{"formula": "ZrB2", "sg": "P6/mmm", "case": "C trapped at a vacancy of B, C next to 3 B", "xc": "r2SCAN", "remark": "not checked against measurements", "vacancy trapping energy of interstitial carbon neglecting zero-point energy (positive when trapping is favorable) [eV]": 5.90, "vacancy trapping energy of interstitial carbon with zero-point correction (positive when trapping is favorable) [eV]": 5.95}
{"formula": "TiN", "sg": "Fm-3m, #225", "case": "C bound to the Ti vacancy, C coordinated to 1 N, host N in off-lattice positions", "xc": "RPBE on rescaled r²SCAN geometries", "remark": "not checked against measurements", "vacancy trapping energy of interstitial carbon neglecting zero-point energy (positive when trapping is favorable) [eV]": 1.10, "vacancy trap binding energy for the carbon interstitial (attraction positive, r2SCAN ZPVE included) [eV]": 1.07}